When the reaction SiH3OC(CH3)(CHC(CH3)(O))* → acac* + SiH3* on Si-terminated NiSi2(111) (acac: acetylacetonate) is calculated with rev-vdW-DF2, the O-Si distance in the transition state (breaking bond) is 2.02 Å, the magnitude of the transition state's imaginary frequency (rigid slab) is 147 cm-1, the net Bader charge on the adsorbate in the transition state is -0.45 e and the zero-point correction to the forward barrier is -0.05 eV.
When SiIOH* → OH* + SiI* on hex. MoSi2(10-11) (Si-term.) is calculated with rev-vdW-DF2, the O-Si distance in the transition state (breaking bond) is 2.25 Å, the magnitude of the transition state's imaginary frequency (rigid slab) is 141 cm-1, the net Bader charge on the adsorbate in the transition state is -0.67 e and the zero-point correction to the forward barrier is -0.02 eV.
When SiO* → O* + Si* on Si-terminated PtSi(011) (b < a < c setting) is calculated with rev-vdW-DF2, the O-Si distance in the transition state (breaking bond) is 2.98 Å, the magnitude of the transition state's imaginary frequency (rigid slab) is 89 cm-1, the net Bader charge on the adsorbate in the transition state is -0.73 e and the zero-point correction to the forward barrier is -0.03 eV.
We ran rev-vdW-DF2 on the reaction SiHOC(CH3)(CHC(CH3)(O))* → acac* + SiH* on Ru/Si-terminated CsCl-type RuSi(110) (acac: acetylacetonate) (remark: close to its periodic image, so may depend on the cell's size) and found that its O-Si distance in the transition state (breaking bond) is 2.35 Å, its magnitude of the transition state's imaginary frequency (rigid slab) is 135 cm-1, its net Bader charge on the adsorbate in the transition state is -1.14 e and its zero-point correction to the forward barrier is -0.03 eV.
We ran rev-vdW-DF2 on *SiOH → *OH + *Si over Ru(10-15) and found that its O-Si distance in the transition state (breaking bond) is 2.56 Å, its magnitude of the transition state's imaginary frequency (rigid slab) is 180 cm-1, its net Bader charge on the adsorbate in the transition state is -0.04 e and its zero-point correction to the forward barrier is -0.03 eV.
When the surface reaction SiCl2OH_ads → SiCl2_ads + OH_ads on Mo3Si(110), Si termination is calculated with rev-vdW-DF2, the O-Si distance in the transition state (breaking bond) is 2.45 Å, the magnitude of the transition state's imaginary frequency (rigid slab) is 162 cm-1, the net Bader charge on the adsorbate in the transition state is -0.90 e and the zero-point correction to the forward barrier is -0.02 eV.
We ran rev-vdW-DF2 on the surface step SiClOC(CH3)(CHC(CH3)(O))* → acac* + SiCl* on the Ni/Si-terminated NiSi(111) surface (acac: acetylacetonate) (remark: the barrier may be too low, as DFT didn't follow the whole path) and found that its O-Si distance in the transition state (breaking bond) is 2.52 Å, its magnitude of the transition state's imaginary frequency (rigid slab) is 40 cm-1, its net Bader charge on the adsorbate in the transition state is -1.93 e and its zero-point correction to the forward barrier is -0.02 eV.
We ran rev-vdW-DF2 on the reaction SiOC(CH3)(CHC(CH3)(O))* → acac* + Si* on Cu(111) (acac: acetylacetonate) and found that its O-Si distance in the transition state (breaking bond) is 2.55 Å, its magnitude of the transition state's imaginary frequency (rigid slab) is 81 cm-1, its net Bader charge on the adsorbate in the transition state is -0.31 e and its zero-point correction to the forward barrier is -0.03 eV.
When decomposition of surface-bound SiO to O* and Si* on Si-terminated TaSi2 (10-12) is calculated with rev-vdW-DF2, the O-Si distance in the transition state (breaking bond) is 2.35 Å, the magnitude of the transition state's imaginary frequency (rigid slab) is 155 cm-1, the net Bader charge on the adsorbate in the transition state is -1.17 e and the zero-point correction to the forward barrier is -0.01 eV.
When the reaction SiCl3OH* → SiCl3* + OH* on Si-terminated Mo5Si3(110) is calculated with rev-vdW-DF2 (remark: the saddle is mainly another motion than the bond's breaking), the O-Si distance in the transition state (breaking bond) is 1.73 Å, the magnitude of the transition state's imaginary frequency (rigid slab) is 81 cm-1, the net Bader charge on the adsorbate in the transition state is -0.26 e and the zero-point correction to the forward barrier is 0.00 eV.